Calculations on Ca3FeAlSi3O12 in #206 with r2SCAN+U yield a density of states effective mass for electrons of 32 m_0, an effective DOS N_c (T = 300 K) of 4.5e+21 cm⁻³, a CB1–CB2 separation within the CBM spin channel of 0.00 eV, a hole mass of 20 m_0, a m_h* (DOS) of 15 m_0 and a hole effective density of states (Nv) at 300 K of 1.5e+21 cm⁻³.

With r²SCAN, we obtain for CdMnS2 in #156 a density of states effective mass for electrons of 0.27 m_0, an effective DOS N_c (T = 300 K) of 3.6e+18 cm⁻³, a CB1–CB2 separation within the CBM spin channel of 0.53 eV, a hole mass of 2.1 m_0, a m_h* (DOS) of 2.5 m_0 and a hole effective density of states (Nv) at 300 K of 9.9e+19 cm⁻³.

With r²SCAN, we obtain for orthorhombic perovskite NaSbO3 a density of states effective mass for electrons of 0.48 m_0, an effective DOS N_c (T = 300 K) of 8.4e+18 cm⁻³, an energy separation to the next conduction band of 2.56 eV, a hole mass of 4.0 m_0, a m_h* (DOS) of 7.0 m_0 and a hole effective density of states (Nv) at 300 K of 4.6e+20 cm⁻³.

Calculations on NaMnSeS in #59 with r²SCAN yield a density of states effective mass for electrons of 2.8 m_0, an effective DOS N_c (T = 300 K) of 1.2e+20 cm⁻³, a CB1–CB2 separation within the CBM spin channel of 0.04 eV, a hole mass of 0.62 m_0, a m_h* (DOS) of 1.1 m_0 and a hole effective density of states (Nv) at 300 K of 3e+19 cm⁻³.

Calculations on NiB2S4O16 in #15 with r2SCAN+U yield a density of states effective mass for electrons of 8.7 m_0, an effective DOS N_c (T = 300 K) of 6.5e+20 cm⁻³, a CB1–CB2 separation within the CBM spin channel of 0.00 eV, a separation between the spin-up and spin-down conduction band minima of 2.49 eV, a hole mass of 32 m_0 and a m_h* (DOS) of 13 m_0.

Calculations on CrVO4 in #74 with r2SCAN+U yield a density of states effective mass for electrons of 3.1 m_0, an effective DOS N_c (T = 300 K) of 1.4e+20 cm⁻³, a CB1–CB2 separation within the CBM spin channel of 0.00 eV, a hole mass of 1.7 m_0, a m_h* (DOS) of 1.9 m_0 and a hole effective density of states (Nv) at 300 K of 6.6e+19 cm⁻³.

With r²SCAN, we obtain for Mg2CoH5 in I4mm a density of states effective mass for electrons of 1.1 m_0, an effective DOS N_c (T = 300 K) of 2.9e+19 cm⁻³, an energy separation to the next conduction band of 2.05 eV, a hole mass of 0.71 m_0, a m_h* (DOS) of 0.69 m_0 and a hole effective density of states (Nv) at 300 K of 1.4e+19 cm⁻³.

Calculations on Ag2PO4 in P-1 with r²SCAN yield a density of states effective mass for electrons of 3.8 m_0, an effective DOS N_c (T = 300 K) of 1.8e+20 cm⁻³, a CB1–CB2 separation within the CBM spin channel of 0.05 eV, a hole mass of 3.2 m_0, a m_h* (DOS) of 7.9 m_0 and a hole effective density of states (Nv) at 300 K of 5.6e+20 cm⁻³.

Calculations on Hf2CoRhSb2 in #6 with r²SCAN yield a density of states effective mass for electrons of 1.6 m_0, an effective DOS N_c (T = 300 K) of 5.1e+19 cm⁻³, an energy separation to the next conduction band of 0.15 eV, a hole mass of 0.78 m_0, a m_h* (DOS) of 1.3 m_0 and a hole effective density of states (Nv) at 300 K of 3.6e+19 cm⁻³.

Calculations on SrCr2SnO6 in #146 with r2SCAN+U yield a density of states effective mass for electrons of 0.66 m_0, an effective DOS N_c (T = 300 K) of 1.3e+19 cm⁻³, a CB1–CB2 separation within the CBM spin channel of 0.51 eV, a hole mass of 11 m_0, a m_h* (DOS) of 16 m_0 and a hole effective density of states (Nv) at 300 K of 1.6e+21 cm⁻³.

Calculations on Th2Ta6O19 in P63/mcm with r²SCAN yield a density of states effective mass for electrons of 3.5 m_0, an effective DOS N_c (T = 300 K) of 1.7e+20 cm⁻³, an energy separation to the next conduction band of 0.00 eV, a hole mass of 4.5 m_0, a m_h* (DOS) of 10 m_0 and a hole effective density of states (Nv) at 300 K of 8.4e+20 cm⁻³.

With r²SCAN, we obtain for La7Nb3W4O30 in #2 a density of states effective mass for electrons of 9.1 m_0, an effective DOS N_c (T = 300 K) of 6.8e+20 cm⁻³, an energy separation to the next conduction band of 0.00 eV, a hole mass of 4.8 m_0, a m_h* (DOS) of 7.4 m_0 and a hole effective density of states (Nv) at 300 K of 5.1e+20 cm⁻³.

With r2SCAN+U, we obtain for NaFe3(SO4)2(OH)6 in #5 a density of states effective mass for electrons of 19 m_0, an effective DOS N_c (T = 300 K) of 2.1e+21 cm⁻³, a CB1–CB2 separation within the CBM spin channel of 0.00 eV, a hole mass of 7.0 m_0, a m_h* (DOS) of 6.9 m_0 and a hole effective density of states (Nv) at 300 K of 4.5e+20 cm⁻³.

With r2SCAN+rVV10, we obtain for Rb4AgBr5 in #79 a density of states effective mass for electrons of 0.40 m_0, an effective DOS N_c (T = 300 K) of 6.4e+18 cm⁻³, an energy separation to the next conduction band of 2.18 eV, a hole mass of 12 m_0, a m_h* (DOS) of 19 m_0 and a hole effective density of states (Nv) at 300 K of 2.1e+21 cm⁻³.

Calculations on C11H15NO in #2 with r2SCAN+rVV10 yield a density of states effective mass for electrons of 2.9 m_0, an effective DOS N_c (T = 300 K) of 1.3e+20 cm⁻³, an energy separation to the next conduction band of 0.05 eV, a hole mass of 9.7 m_0, a m_h* (DOS) of 8.9 m_0 and a hole effective density of states (Nv) at 300 K of 6.7e+20 cm⁻³.

Calculations on AgF in #194 with r²SCAN yield a density of states effective mass for electrons of 0.41 m_0, an effective DOS N_c (T = 300 K) of 6.7e+18 cm⁻³, an energy separation to the next conduction band of 4.10 eV, a hole mass of 3.0 m_0, a m_h* (DOS) of 15 m_0 and a hole effective density of states (Nv) at 300 K of 1.4e+21 cm⁻³.